{"formula": "Sc4As3Te", "sg": "P63/mmc", "xc": "PET-OMat-S (machine-learned potential)", "C44 [GPa]": 60.16, "ν (Hill average)": 0.243}
{"formula": "Ta3W2Mo3", "sg": "Immm", "case": "(010) surface, 9.0 Å film", "xc": "PET-OMAD-S (machine-learned potential)", "surface energy γ [J/m^2]": 3.11}
{"formula": "pyrochlore lutetium dititanate", "case": "Ga_Ti center, 1 in every 8 substituted", "xc": "r²SCAN+rVV10", "total spin moment per cell [μ_B]": 0.981, "highest spin moment of any atom [μ_B]": 0.075}
{"formula": "CeAl", "sg": "Cmcm, no. 63", "xc": "GGA-PBEsol", "V/N [Å3/atom]": 22.3}